## Zr2CoS4 (Cm), (010) surface, 5.4 Å film
DFT (r2SCAN) results
remark: doubtful
CBM depth below vacuum: 4.46 eV